Calculated properties

cubic KORb in F-43m / DFT-HSE06 / calculated smallest valence-to-conduction band separation at the same k-point 3.49 eV